Computed values

formula	space group	system	method	remark	result
V2N (divanadium nitride)	P-31m, No. 162	Ti impurity, rich limits from the elemental reference phases or the onset of spontaneous vacancy formation, neglecting secondary compound phases	DFT-r2SCAN	not checked against measurements; this route is in doubt	equilibrium activation energy for diffusion by the interstitial mechanism, relative to its most stable site (V-rich limit) 6.92 eV; equilibrium activation energy for diffusion by the interstitial mechanism, relative to its most stable site (N-rich limit) 8.56 eV
Ni2Si (dinickel silicide)	Pnma, No. 62	Cu impurity, rich limits from the elemental reference phases or the onset of spontaneous vacancy formation, neglecting secondary compound phases	optB86b-vdW on r²SCAN geometries	not checked against measurements	equilibrium activation energy for diffusion by the interstitial mechanism, relative to its most stable site (Ni-rich limit) 4.23 eV; equilibrium activation energy for diffusion by the interstitial mechanism, relative to its most stable site (Si-rich limit) 3.91 eV
Ni3Si	Pm-3m	dissolved Os, rich limits set by the pure elements or spontaneous vacancies, ignoring other compounds	RPBE on r²SCAN geometries	not checked against measurements; this route is in doubt	equilibrium activation energy for diffusion by the interstitial mechanism, relative to its most stable site (Ni-rich limit) 4.06 eV; equilibrium activation energy for diffusion by the interstitial mechanism, relative to its most stable site (Si-rich limit) 4.63 eV
ZrSi2 (zirconium disilicide)	Cmcm, No. 63	Cr impurity, rich limits from the elemental reference phases or the onset of spontaneous vacancy formation, neglecting secondary compound phases	RPBE on r²SCAN geometries	not checked against measurements	equilibrium activation energy for diffusion by the interstitial mechanism, relative to its most stable site (Zr-rich limit) 3.40 eV; equilibrium activation energy for diffusion by the interstitial mechanism, relative to its most stable site (Si-rich limit) 3.40 eV
TaSi2 (tantalum disilicide)	P6222, No. 180	In impurity, rich limits from the elemental reference phases or the onset of spontaneous vacancy formation, neglecting secondary compound phases	PBEsol on r²SCAN geometries	not checked against measurements	equilibrium activation energy for diffusion by the interstitial mechanism, relative to its most stable site (Ta-rich limit) 6.59 eV; equilibrium activation energy for diffusion by the interstitial mechanism, relative to its most stable site (Si-rich limit) 5.72 eV
Ti5Si3 (pentatitanium trisilicide)	P63/mcm, No. 193	Fe impurity, rich limits from the elemental reference phases or the onset of spontaneous vacancy formation, neglecting secondary compound phases	RPBE on r²SCAN geometries	not checked against measurements	equilibrium activation energy for diffusion by the interstitial mechanism, relative to its most stable site (Ti-rich limit) 1.12 eV; equilibrium activation energy for diffusion by the interstitial mechanism, relative to its most stable site (Si-rich limit) 1.80 eV
Ta2N (tantalum heminitride)	P-31m, No. 162	Cd impurity, rich limits from the elemental reference phases or the onset of spontaneous vacancy formation, neglecting secondary compound phases	PBEsol on r²SCAN geometries	not checked against measurements	equilibrium activation energy for diffusion by the interstitial mechanism, relative to its most stable site (Ta-rich limit) 6.70 eV; equilibrium activation energy for diffusion by the interstitial mechanism, relative to its most stable site (N-rich limit) 8.29 eV
TiC (titanium(IV) carbide)	Fm-3m, No. 225	Ta impurity, rich limits from the elemental reference phases or the onset of spontaneous vacancy formation, neglecting secondary compound phases	optB86b-vdW on r²SCAN geometries	not checked against measurements; this route is in doubt	equilibrium activation energy for diffusion by the interstitial mechanism, relative to its most stable site (Ti-rich limit) 12.08 eV; equilibrium activation energy for diffusion by the interstitial mechanism, relative to its most stable site (C-rich limit) 12.94 eV
HfC	Fm-3m	dissolved Ir, rich limits set by the pure elements or spontaneous vacancies, ignoring other compounds	optB86b-vdW on r²SCAN geometries	not checked against measurements	equilibrium activation energy for diffusion by the interstitial mechanism, relative to its most stable site (Hf-rich limit) 6.01 eV; equilibrium activation energy for diffusion by the interstitial mechanism, relative to its most stable site (C-rich limit) 7.43 eV
VN (vanadium(III) nitride)	P-6m2, No. 187	Zn impurity, rich limits from the elemental reference phases or the onset of spontaneous vacancy formation, neglecting secondary compound phases	optB86b-vdW on r²SCAN geometries	not checked against measurements; a structure wasn't relaxed in its final electronic state	equilibrium activation energy for diffusion by the interstitial mechanism, relative to its most stable site (V-rich limit) 7.28 eV; equilibrium activation energy for diffusion by the interstitial mechanism, relative to its most stable site (N-rich limit) 10.01 eV
IrSi (iridium monosilicide)	Pnma, No. 62	Al impurity, rich limits from the elemental reference phases or the onset of spontaneous vacancy formation, neglecting secondary compound phases	RPBE on r²SCAN geometries	not checked against measurements	equilibrium activation energy for diffusion by the interstitial mechanism, relative to its most stable site (Ir-rich limit) 2.78 eV; equilibrium activation energy for diffusion by the interstitial mechanism, relative to its most stable site (Si-rich limit) 2.64 eV
MoN	Pnma	dissolved Li, rich limits set by the pure elements or spontaneous vacancies, ignoring other compounds	PBEsol on r²SCAN geometries	not checked against measurements; the perfect host can distort, which makes this less sure; this route is in doubt	equilibrium activation energy for diffusion by the interstitial mechanism, relative to its most stable site (Mo-rich limit) 6.38 eV; equilibrium activation energy for diffusion by the interstitial mechanism, relative to its most stable site (N-rich limit) 7.45 eV
MoP (molybdenum monophosphide)	P-6m2, No. 187	Ti impurity, rich limits from the elemental reference phases or the onset of spontaneous vacancy formation, neglecting secondary compound phases	DFT-r2SCAN	not checked against measurements	equilibrium activation energy for diffusion by the interstitial mechanism, relative to its most stable site (Mo-rich limit) 7.22 eV; equilibrium activation energy for diffusion by the interstitial mechanism, relative to its most stable site (P-rich limit) 8.63 eV
ZrB2 (zirconium boride)	P6/mmm, No. 191	Cr impurity, rich limits from the elemental reference phases or the onset of spontaneous vacancy formation, neglecting secondary compound phases	DFT-r2SCAN	not checked against measurements; may not be converged with the cell's size; this route is in doubt	equilibrium activation energy for diffusion by the interstitial mechanism, relative to its most stable site (Zr-rich limit) 7.45 eV; equilibrium activation energy for diffusion by the interstitial mechanism, relative to its most stable site (B-rich limit) 10.65 eV
NbSi2 (niobium disilicide)	P6222, No. 180	Ti impurity, rich limits from the elemental reference phases or the onset of spontaneous vacancy formation, neglecting secondary compound phases	PBEsol on r²SCAN geometries	not checked against measurements	equilibrium activation energy for diffusion by the interstitial mechanism, relative to its most stable site (Nb-rich limit) 4.46 eV; equilibrium activation energy for diffusion by the interstitial mechanism, relative to its most stable site (Si-rich limit) 6.43 eV
NbC (niobium(IV) carbide)	Fm-3m, No. 225	Be impurity, rich limits from the elemental reference phases or the onset of spontaneous vacancy formation, neglecting secondary compound phases	DFT-r2SCAN	not checked against measurements; this route is in doubt	equilibrium activation energy for diffusion by the interstitial mechanism, relative to its most stable site (Nb-rich limit) 3.36 eV; equilibrium activation energy for diffusion by the interstitial mechanism, relative to its most stable site (C-rich limit) 3.30 eV